Calculations on orthorhombic Mo3O8 [Cmmm, orthorhombic] with r²SCAN+U (remark: the magnetic order is undecided) yield a net moment of 0.1 μB/atom.

With r²SCAN+rVV10, we obtain for Na2IrO4 [P21/c] (remark: the magnetic order is undecided) a net moment of 0.0 μB/atom.

With r²SCAN+rVV10, we obtain for orthorhombic HgS [Cmcm, orthorhombic] a net moment of 0.0 μB/atom.

With GGA-PBE, we obtain for orthorhombic YMgNiAl3 [Cmcm, orthorhombic] a net moment of 0.0 μB/atom.

Calculations on tetragonal MnScN2 [I41/amd, tetragonal] with r2SCAN meta-GGA yield a net moment of 0.0 μB/atom.

With r2SCAN meta-GGA, we obtain for trigonal Ba2FeSbO6 [P3m1, trigonal] a net moment of 0.0 μB/atom.

With r²SCAN+rVV10, we obtain for CsSiCl3 [R3m] a net moment of 0.0 μB/atom.

Calculations on hexagonal Ti3W2Ir3 [P63/mcm, hexagonal] with GGA-PBE yield a net moment of 0.0 μB/atom.

Calculations on TmMnGe [P4/nmm] with r2SCAN meta-GGA (remark: 4f moments left out) yield a net moment of 0.0 μB/atom.

Calculations on 1T-Gd2CBr2 with HSE06+D3 yield a net moment of 2.8 μB/atom.

Calculations on cubic RbPaSe3 [Pm-3m, cubic] with GGA-PBEsol yield a net moment of 0.0 μB/atom.

Calculations on orthorhombic ZrAs2 [Pnma, orthorhombic] with r2SCAN meta-GGA yield a net moment of 0.0 μB/atom.

With r2SCAN meta-GGA, we obtain for LaSbBr6 [P3] a net moment of 0.0 μB/atom.

Calculations on tetragonal LuIrC [P42/mmc, tetragonal] with rev-vdW-DF2 yield a net moment of 0.0 μB/atom.

Calculations on rhombohedral Na2Mn3Cl8 [R-3m, rhombohedral] with GGA-PBE yield a net moment of 0.0 μB/atom.

Calculations on PbCl2-type EuCl2 with GGA-PBE yield a net moment of 2.3 μB/atom.